{"formula": "AuGaTe2", "sg": "I41/amd", "xc": "SevenNet-l3i5 (machine-learned potential)", "energy relative to the P4/nmm ordering [meV atom⁻¹]": -6.232}
{"formula": "Nb2CN", "sg": "I4/mmm, #139", "xc": "PW91", "remark": "doubtful: it includes the strain energy of another functional's geometry", "energy relative to the P4/nmm ordering [meV atom⁻¹]": -5.909}
{"formula": "Ag2IBr", "sg": "Imm2", "xc": "PET-OMAD-S (machine-learned potential)", "energy relative to the P4/nmm ordering [meV atom⁻¹]": -0.274}
{"formula": "yttrium indium nitride YInN2", "sg": "I4/mmm, #139", "xc": "DFT-LDA", "remark": "doubtful: it includes the strain energy of another functional's geometry", "energy relative to the P4/nmm ordering [meV atom⁻¹]": 20.84}